Formula & Space group & Case & Functional & Remark & Result \\
\hline
NaCeS2 & R-3m & - & PET-OMat-S (machine-learned potential) & - & volume 25.0 Å³ per atom \\
La3Tl3S3TeSe2 & Cm & - & r2SCAN meta-GGA & - & energy of formation -1.66 eV per atom \\
TiVSi & P4/nmm & uniaxial [100] strain of +2%, laterally clamped & HSE06 hybrid DFT & without LO-TO splitting & top optical phonon 411 cm⁻¹ \\
calcium silicofluoride (CaSiF6) & Fm-3m & - & vdW-DF-cx & without LO-TO splitting & top optical phonon 708 cm⁻¹ \\